First-principles data

- aluminum cluster (n = 3) on a bare MgO(100) substrate, without surface reaction: PBEsol (remark: the same calculation in r2SCAN+rVV10 missed its lab check) energy of the heaped or upright form less the flat-lying form 0.01 eV
- 5-atom Cu cluster on bare hexagonal La2O3(0001), without surface reaction: r2SCAN+rVV10 (remark: this method missed its lab check) energy of the heaped or upright form less the flat-lying form 0.09 eV
- 2-atom W cluster on hydroxylated α-Al2O3(0001), with 15.3 bridging OH per nm², without surface reaction: PBEsol (remark: the same calculation in r2SCAN+rVV10 missed its lab check; may include a change of the surface itself; rests on an intact structure that is metastable against reacting with the surface; the flat form isn't level) energy of the heaped or upright form less the flat-lying form -0.07 eV
- a 5-atom Sb cluster on bare TiN(100), unreacted with the surface: r2SCAN+rVV10 (remark: this method missed its lab check) energy of the heaped or upright form less the flat-lying form 0.54 eV
- Au4 cluster on Ta(110), without surface reaction: RPBE (remark: the same calculation in r2SCAN+rVV10 missed its lab check) energy of the heaped or upright form less the flat-lying form 1.35 eV
- W_4 on α-cristobalite SiO2(101) with 4.9 F/nm², without surface reaction: r2SCAN+rVV10 (remark: this method missed its lab check; a much lower form may have been missed; rests on an intact structure that is metastable against reacting with the surface) energy of the heaped or upright form less the flat-lying form -0.89 eV
- a 4-atom In cluster on monolayer MoS2, unreacted with the surface: r2SCAN+rVV10 in VASP (remark: this method missed its lab check; a larger cell may hold a lower, longer shape) energy of the heaped or upright form less the flat-lying form 0.75 eV
- 3-atom silver cluster on oxygen-covered Ru(0001) (1/4 monolayer, hcp hollows, 2×2), without surface reaction: PBEsol (remark: the same calculation in r2SCAN+rVV10 missed its lab check) energy of the heaped or upright form less the flat-lying form 0.88 eV
- a 5-atom Ir cluster on bare TaC(100), unreacted with the surface: r2SCAN+rVV10 (remark: this method missed its lab check; a larger cell may hold a lower, longer shape) energy of the heaped or upright form less the flat-lying form -0.27 eV
- supported Al_2 cluster on θ-TaN(0001) terminated by a complete NH layer at the next N positions, without surface reaction: r2SCAN+rVV10 (remark: this method missed its lab check; the program warned about an electronic state; the slab's magnetism may be an artefact; an idealized termination) energy of the heaped or upright form less the flat-lying form 1.51 eV
- a 4-atom Ir cluster on monolayer MoSe2, unreacted with the surface: HSE06+D3(BJ)//r2SCAN+rVV10 (remark: the same calculation in r2SCAN+rVV10 missed its lab check; the program warned about an electronic state) energy of the heaped or upright form less the flat-lying form -1.06 eV
- Ta_4 cluster on the clean W-terminated WC(0001) surface, without surface reaction: PBEsol (remark: the same calculation in r2SCAN+rVV10 missed its lab check) energy of the heaped or upright form less the flat-lying form 1.10 eV
- iridium cluster (n = 6) on a bare NiAl(110) substrate, without surface reaction: RPBE (remark: the same calculation in r2SCAN+rVV10 missed its lab check; a larger cell may hold a lower, longer shape; rests on an intact structure that is metastable against reacting with the surface) energy of the heaped or upright form less the flat-lying form 0.59 eV
- Pd6 cluster adsorbed on graphene, without surface reaction: r2SCAN+rVV10 (remark: this method missed its lab check) energy of the heaped or upright form less the flat-lying form -1.87 eV
- adsorbed manganese cluster of 4 atoms on single-layer WSe2, without surface reaction: rev-vdW-DF2 (remark: the same calculation in r2SCAN+rVV10 missed its lab check) energy of the heaped or upright form less the flat-lying form -0.44 eV
- a 4-atom Rh cluster on Si(111), with one CH3 on each top Si atom, unreacted with the surface: PBEsol (remark: the same calculation in r2SCAN+rVV10 missed its lab check; rests on an intact structure that is metastable against reacting with the surface; the flat form may be barely stable, or a saddle; the flat form isn't level) energy of the heaped or upright form less the flat-lying form -2.60 eV